Simulation summary

We ran r²SCAN-D4/SMD//B3LYP-D4 on Si-Si bond cleavage in SiH2(OH)-SiH2SiH3 (a cluster model of silicon) by HF in aqueous solution (plus 3 explicit H2O, etchant conc. 1 M, proceeding associatively) (remark: this method missed its lab check; in ωB97M-V/SMD it lies below a neighboring minimum, so is no barrier from that side) and found that its free energy of the H-transfer transition state TS3 relative to the isolated reactants at 25 °C is 46.4 kJ/mol.
We ran HSE06 (partly with r²SCAN force constants) + T-matrix and Boltzmann transport on N on O's site in β-Ga2O3 (space group C2/m) (threefold (two tetrahedral Ga neighbors) O site, charge +1, N relaxed off the site, no free-carrier scattering, 1e20 defects/cm³) (remark: the same calculation in r2SCAN missed its lab check on dopants that give free carriers; the defect's scattering is probably a little low) and found that its defect contribution to the mean phonon scattering rate at 1.5 THz is 0.88 ns⁻¹, its defect contribution to the mean phonon scattering rate at 2 THz is 4.9 ns⁻¹, its defect contribution to the mean phonon scattering rate at 3 THz is 16 ns⁻¹, its defect contribution to the mean phonon scattering rate at 4 THz is 64 ns⁻¹ and its defect contribution to the mean phonon scattering rate at 6 THz is 76 ns⁻¹.
When the electron-impact fragmentation of ZrCl(NH2)2 gas into the cation Zr(NH2)2⁺ and the atomic anion Cl⁻ is calculated with CCSD(T)//ωB97X-D3(BJ) (remark: not checked against measurements), the thermodynamic energy threshold E_thr at 0 K is 7.99 eV.
When the gas-phase dissociation Ta(SiMe3)Cl4⁻ → TaCl4 + SiMe3⁻ is calculated with ωB97M-V//ωB97X-D3(BJ) (remark: not checked against measurements), the dissociation energy at 0 K is 3.51 eV.
We ran rev-vdW-DF2 on RuH2(PF3)2/Ru(0001) (remark: a ligand is bound by another atom than usual) and found that its adsorbate net charge from Bader charge analysis is -0.35 e, its adsorbate-induced work function change, one adsorbate per 1.02 nm² is -0.01 eV and its highest harmonic wavenumber of the adsorbate is 1571 cm⁻¹.
We ran LAK on r²SCAN geometries on an O atom (neighbours In at 2.12 Å (which has 5 O), In at 2.19 Å (5 O), In at 2.27 Å (5 O), In at 2.45 Å (6 O); 3.26 Å from the defect) at an O vacancy (charge +1; the missing O was bonded to 4 In; nearest metals In at 2.1 Å, In at 2.2 Å, In at 2.3 Å, In at 2.7 Å and Ga at 3.6 Å) in a-In-Ga-O (cation ratio In:Ga = 2:1) (remark: not checked against measurements; a learned potential made the glass; this form is never the stable one in HSE06) and found that its ¹⁷O a_iso is -59.3 MHz, its ¹⁷O hyperfine tensor eigenvalue closest to zero is -46.0 MHz, its principal value of A(¹⁷O) with the second-largest magnitude is -46.5 MHz and its principal value of A(¹⁷O) with the largest magnitude is -85.5 MHz.
When the reaction O-ZnEt* + H2O → O-Zn(OH)* + C2H6 (co-reactant's ligand exchange; following O-H* + ZnEt2 → O-ZnEt* + C2H6; the grafted Zn is bonded to one O and one OH of the surface) on hydroxylated wurtzite ZnO(0001) with 5.6 bridging OH/nm² (A = 1.08 nm² per surface cell) is calculated with rev-vdW-DF2//r²SCAN+rVV10 (remark: not checked against measurements; the polar slab has an unscreened field), the reactant adsorption energy (negative if bound) is -1.12 eV, the ΔE_rxn from the separated reactants to the separated products is -0.90 eV, the reaction energy from separated reactants to adsorbed products, before desorption is -1.16 eV and the E_des of the gaseous product is 0.26 eV.
We ran r²SCAN+rVV10//rev-vdW-DF2 on CH3 adsorbed on Rh(111) precovered with 3.0 CH2CHCH2 per nm² (1.01 nm² cell) (remark: the same calculation in rev-vdW-DF2 missed its lab check on clean surfaces; the slab's lower magnetic state isn't used) and found that its E_ads (negative if bound) is -1.91 eV and its ΔE_ads relative to the clean surface (positive = weaker adsorption) is 0.22 eV.
We ran r²SCAN ΔSCF on r²SCAN+rVV10 geometries on a C atom (bonded to O, and to O and Ga of the surface) of intact adsorbed CO on a-InGaZnO4 (6.9 OH/nm²) (adsorbed at a surface density of 0.86 × 10¹⁴ per cm²) (remark: not checked against measurements; one small patch, and a learned potential made the glass; the surface is metastable, as it has a lower form; at best metastable, as a reacted form is lower; a bond of the surface opens; less sure, as electrons probably drifted into a level that the hole pulls down) and found that its C 1s CLS vs. O-bonded C in gas-phase CO is -4.03 eV and its C 1s final-state shift (screening part only) vs. O-bonded C in CO(g) is -4.20 eV.
When Os2Al3 (space group I4/mmm, no. 139) is calculated with PBEsol + Boltzmann transport (remark: the same calculation in r2SCAN missed its lab check), the ρa(373 K), phonon-limited is 13.4 micro-ohm cm, the c-axis phonon-limited resistivity at 373 K is 55.2 micro-ohm cm and the orientationally averaged phonon-limited resistivity at 373 K is 17.9 micro-ohm cm.
We ran RPBE ΔSCF on r²SCAN+rVV10 geometries on an N atom (bonded to 2 C and Zr, and to Mo of the surface; one of 3 alike) of intact adsorbed ZrCp(NMe2)3 on clean Mo(110) surface (adsorbed at a surface density of 0.89 × 10¹⁴ per cm²) (remark: its lab check passed, but had no case like this) and found that its N 1s XPS peak position on a Fermi-referenced binding-energy scale calibrated with one measured line is 398.82 eV.
We ran HSE06-D3(BJ)//r²SCAN+rVV10 with a CCSD(T) cluster correction on the reaction GeH3C4H9(g) → GeH2C4H9* + H* (dissociative adsorption) at two bonded surface atoms (bare Si and bare Si) on otherwise hydrogen-covered silicon (110) surface (A = 1.25 nm² per surface cell) (remark: r2SCAN+rVV10 missed its lab check on barriers) and found that its Ea (relative to the adsorbed state) is 0.71 eV, its ETS relative to separated reactants is 0.06 eV and its overall activation energy, largest rise from any state to a later one is 0.71 eV.
We ran r²SCAN+rVV10 on HfO2, polar orthorhombic Pca21 structure, O sublattice 1.56% vacant with no charge compensation ((111) film at +2% biaxial strain, Hf32O63 cell, uniform polarization reversal through the tetragonal structure) (remark: this method missed its lab check; real films switch at far lower fields) and found that its intrinsic coercive field for forward switching, from the steepest slope of the energy path is 14.9 MV/cm and its intrinsic coercive field from max. dE/dP along the path, backward switching is 15.3 MV/cm.
When the reaction Al(CH3)2Cl* → Al(CH3)2* + Cl* on Al-terminated γ-TiAl(110) precovered with 8.8 Cl per nm² (in-plane cell area 1.37 nm²) is calculated with harmonic transition-state theory on r²SCAN+rVV10//rev-vdW-DF2 (remark: the same calculation in rev-vdW-DF2 missed its lab check on clean surfaces' barriers; the surface itself rearranges; the layer rearranges into a lower form than its reference; an adsorbed state may be short-lived; the barrier may be far too high, as the path may not begin at the reactant's lowest pose; counts from the reactant's rearranged layer; the search may have missed a lower arrangement of the layer; may include a further rebuilding of the surface; the layer is metastable; getting through the layer probably has a higher barrier; the slab's lower magnetic state isn't used; may be too fast, as any rise to the separated fragments isn't counted), the log10 of the rate constant of the forward reaction in s⁻¹ at 200 °C is -0.8, the log10 of the rate constant of the forward reaction in s⁻¹ at 300 °C is 1.0 and the log10 of the rate constant of the forward reaction in s⁻¹ at 400 °C is 2.3.
When the gas-phase reaction WF5(SMe) → WF5 + SMe is calculated with a collision-limit estimate on r²SCAN-D4//PBE0-D3(BJ) (remark: not checked against measurements), the log10 k∞ (s⁻¹), upper bound, 200 °C is -9.0, the log10 k∞ (s⁻¹), upper bound, 300 °C is -4.1 and the log10 k∞ (s⁻¹), upper bound, 400 °C is -0.6.
We ran DFT (r2SCAN) on a Ga atom (bonded to 4 O; 2.52 Å from the defect) at an O vacancy (charge +2; the missing O was bonded to 1 In and 2 Ga; nearest metals In at 2.1 Å, Ga at 2.3 Å, Ga at 2.5 Å, Ga at 2.6 Å and Ga at 3.5 Å) in amorphous In-Ga-Zn-O (In:Ga:Zn = 2:3:1) (remark: not checked against measurements; a learned potential made the glass; without the cell's charged background, about 0.2 eV higher per unit of positive charge; with the core hole its sign may differ) and found that its initial-state contribution to the Ga 1s binding energy shift from the average over Ga atoms in the defect-free film is 0.27 eV and its Ga 1s BE shift (initial state only, same atom, defective minus pristine) is 0.28 eV.
When HO2⁻-mediated Ge–H bond oxidation of the SiGe model cluster Ge(SiH3)F2–H in aqueous solution (with 3 extra water molecules treated explicitly, 1 mol L⁻¹ etchant, oxidation via a multistep mechanism) is calculated with LC-ωPBE-D3(BJ)/SMD//B3LYP-D4 (remark: this method missed its lab check), the Gibbs energy change ΔG for forming the prereaction complex from the separated reactants at 25 °C is 14.5 kJ/mol, the Gibbs energy of the addition intermediate at 25 °C measured from the isolated reactants is -27.2 kJ/mol, the TS2 free energy at 25 °C referenced to infinitely separated reactants (H-O bond making, Ge-H and O-O bond breaking) is 107.8 kJ/mol and the Gibbs free energy of the product complex relative to the separated reactants at 25 °C is -430.4 kJ/mol.
When the MoBr3 adsorbate on a Mo/Si-terminated (110) slab of tetragonal MoSi2 is calculated with rev-vdW-DF2 (remark: this method missed its lab check on binding energies), the ΔG of adsorption at 200 °C and a pressure of 10 Pa, harmonic adsorbate model is -3.69 eV, the ΔG of adsorption at 300 °C and a pressure of 10 Pa, harmonic adsorbate model is -3.40 eV and the ΔG of adsorption at 400 °C and a pressure of 10 Pa, harmonic adsorbate model is -3.11 eV.
When Hf_Al in sapphire (aluminum(III) oxide) (net magnetization 0 μB (q = -1), 1 μB (q = -2)) is calculated with HISS (remark: this method missed its lab check), the double acceptor level (-/2-) above Ev is 8.74 eV and the double acceptor level (-/2-) below Ec is 0.70 eV.
When interfacial Pd in the Cu(111)/N-TaN(0001) coincidence interface (N-terminated TaN, WC structure type) (1 solute per 0.66 nm², 4:3 surface unit cell match, twist angle 30°, TaN strain -0.6% and -0.6%) is calculated with DFT (r2SCAN) (remark: this method missed its lab check; an idealized interface, with no sites tried inside the TaN; the fracture surfaces are metastable), the Rice-Wang embrittlement energy per solute atom, signed negative for embrittlers and positive for cohesion enhancers, solute ending up on the TaN fracture surface is 1.22 eV and the change in work of separation per unit area, solute on the TaN fracture surface is 0.29 J/m².
We ran DFT (r2SCAN) on Cu at the coincidence interface of Mo(110) with N-terminated TiN(111) (one solute atom per 0.98 nm², matched at 14:13 surface cells, rotated by 0.8°, TiN strained by 0.2% and -2.7%) (remark: not checked against measurements; an idealized interface, with no sites tried inside the TiN) and found that its segregation energy at the preferred site with respect to the substitutional position in bulk Mo (negative = exothermic) is -0.37 eV.
We ran optB88-vdW//rev-vdW-DF2 on surface decomposition of C2H2* to CHC* + H* on the Si termination of Mo5Si3(110) (remark: not checked against measurements) and found that its surface reaction energy ΔE, each adsorbate in its own cell is 0.48 eV.
We ran r²SCAN+rVV10 on one Mo atom on free-standing monolayer 1H-MoSe2 with a vacancy of one Mo and all its six Se neighbours (transition state for permeation through the layer) and found that its deformation energy of the sheet is 1.25 eV.
When the aqueous equilibrium [Mo(OH)2(H2O)4]⁺ ⇌ [Mo(OH)3(H2O)3] + H⁺ is calculated with ωB97M-V/SMD//B3LYP-D4 with 12 explicit outer waters (remark: this method missed its lab check; the method's mean absolute error on like measurements is 1.6 log units), the acid dissociation constant (pKa) at 25 °C is 8.5 and the ΔG°_rxn(25 °C) is 48.4 kJ/mol.